barium zirconium selenide in Pnma
functional: r²SCAN+rVV10 shifted to the HSE06 gap
refractive index at long wavelengths: 2.86
electronic permittivity: 8.18
refractive index at 589 nm: 3.36
birefringence at long wavelengths: 0.224
birefringence at 589 nm: 0.513
onset of direct absorption at 1 per μm: 1.43 eV

Li$_{2}$Cr$_{3}$(P$_{2}$O$_{7}$)$_{2}$ in P-1
functional: r²SCAN+U shifted to the HSE06 gap
refractive index at long wavelengths: 1.66
electronic permittivity: 2.75
refractive index at 589 nm: 1.67
birefringence at long wavelengths: 0.046
birefringence at 589 nm: 0.048
Abbe number: 64

C$_{13}$H$_{14}$O$_{3}$ in P-1
functional: r²SCAN+rVV10 shifted to the HSE06 gap
refractive index at long wavelengths: 1.73
electronic permittivity: 2.99
refractive index at 589 nm: 1.77
birefringence at long wavelengths: 0.239
birefringence at 589 nm: 0.268
Abbe number: 24

SrSm$_{2}$Al$_{2}$O$_{7}$ in I4/mmm
functional: r²SCAN shifted to the HSE06 gap
refractive index at long wavelengths: 1.93
electronic permittivity: 3.73
refractive index at 589 nm: 1.96
birefringence at long wavelengths: 0.030
birefringence at 589 nm: 0.030
Abbe number: 52